DFT results

| compound | symmetry | functional | result |
|---|---|---|---|
| VRh2Ir | Amm2 | DFT-r2SCAN | iridium electric field gradient (Vzz) 7.59 ×10²¹ V/m²; EFG asymmetry (Ir) 0.30; Ir quadrupolar coupling magnitude 150 MHz; highest zero-field quadrupole resonance frequency of the Ir nuclei 76.0 MHz |
| VIrSi | Pnma | DFT-r2SCAN | iridium electric field gradient (Vzz) -7.28 ×10²¹ V/m²; EFG asymmetry (Ir) 0.76 |
| CuAuGa2 | Imm2 | DFT-r2SCAN | gold electric field gradient (Vzz) -9.29 ×10²¹ V/m²; EFG asymmetry (Au) 0.58 |
| CaLaNiAu | Amm2 | DFT-r2SCAN | gold electric field gradient (Vzz) 12.4 ×10²¹ V/m²; EFG asymmetry (Au) 0.62; Au quadrupolar coupling magnitude 164 MHz; highest zero-field quadrupole resonance frequency of the Au nuclei 87.3 MHz |
| HfPdPt | I4mm | DFT-r2SCAN | hafnium electric field gradient (Vzz) 4.28 ×10²¹ V/m²; Hf quadrupolar coupling magnitude 349 MHz; highest zero-field quadrupole resonance frequency of the Hf nuclei 74.7 MHz |
| MoPd4Pt4 | I4/mmm | DFT-r2SCAN | platinum electric field gradient (Vzz) 11.2 ×10²¹ V/m²; EFG asymmetry (Pt) 0.16 |
| YSc2AuO | P4/mmm | DFT-r2SCAN | gold electric field gradient (Vzz) -1.08 ×10²¹ V/m²; EFG asymmetry (Au) 0.00; Au quadrupolar coupling magnitude 14.3 MHz; highest zero-field quadrupole resonance frequency of the Au nuclei 7.13 MHz |
| BaSrCa2Pt | P4/mmm | DFT-r2SCAN | barium electric field gradient (Vzz) -0.96 ×10²¹ V/m²; Ba quadrupolar coupling magnitude 5.48 MHz; highest zero-field quadrupole resonance frequency of the Ba nuclei 2.74 MHz; strontium electric field gradient (Vzz) -10.3 ×10²¹ V/m² |